Calculated properties

According to r2SCAN+rVV10 on r2SCAN geometries, cleavage through a sheet of Bi on Mo sites in the (100) plane of cubic molybdenum (Im-3m, cubic) (Bi areal density 2.52 nm⁻², i.e. 1 per 4 in-plane primitive cells, uncharged cell, interlayer spacing 1.58 Å at the cut) (remark: not checked against measurements; r2SCAN probably overstates the clean faces' magnetism) has a change in work of separation per Bi solute atom vs. the undoped crystal, without surface relaxation of -3.98 eV, an ideal cleavage strength (rigid separation, estimated at the opening where the r2SCAN stress peaks) of 35.4 GPa and a relative change in peak traction compared with the pure crystal, estimated at the r2SCAN peak opening of -20.5 %.